Calculated properties

[ωB97X-D3(BJ)] gaseous GeMe4⁺, doublet, cation of: tetramethylgermane: Hirshfeld charge on Ge = 0.55 e, min. Hirshfeld charge per Me ligand = 0.05 e, highest Hirshfeld charge on any one methyl ligand = 0.30 e, net Hirshfeld spin population at the Ge site = 0.17, minimum Hirshfeld spin population of an individual coordinated methyl group = 0.04, max Hirshfeld ρ_spin on one CH₃ ligand = 0.71
[ωB97X-D3(BJ)] gaseous GeFCl⁺, doublet, cation of: chlorofluorogermylene: Hirshfeld charge on Ge = 0.93 e, Hirshfeld charge on F = -0.10 e, Hirshfeld charge on Cl = 0.17 e, net Hirshfeld spin population at the Ge site = 0.60, net Hirshfeld spin population at the F site = 0.13, net Hirshfeld spin population at the Cl site = 0.27
[ωB97X-D3(BJ)] gaseous GeF4(NMe3)⁺, doublet, in loosely held pieces, cation of: tetrafluoro(trimethylamine)germanium: Hirshfeld charge on Ge = 0.79 e, lowest F Hirshfeld atomic charge = -0.20 e, maximum Hirshfeld atomic charge q_max(F) = -0.18 e, net Hirshfeld spin population at the Ge site = 0.00, Hirshfeld spin population ρ_spin of each F = 0.00
[ωB97X-D3(BJ)] gaseous Ge(SiH3)4, name: tetrakis(silyl)germane: Hirshfeld charge on Ge = -0.03 e, Hirshfeld charge on each silyl ligand = 0.01 e